Calculated properties

[r2SCAN+rVV10] monoclinic thallium actinium plutonium selenide (Tl3AcPu2Se6) [C2/m]: abs(m_spin) on Pu (SOC) = 4.64 μ_B
[r2SCAN+U+rVV10] trigonal sodium manganese neptunium bromide (NaMnNpBr6) [P-31c]: abs(m_spin) on Mn (SOC) = 4.56 μ_B, abs(m_spin) on Np (SOC) = 3.62 μ_B
[DFT (r2SCAN)] monoclinic lanthanum cerium plutonium nitride (La2CePuN4) [P2/m]: abs(m_spin) on Pu (SOC) = 3.89 μ_B
[r2SCAN+U] monoclinic potassium tungsten fluoride (K2WF6) [C2/m]: abs(m_spin) on W (SOC) = 0.90 μ_B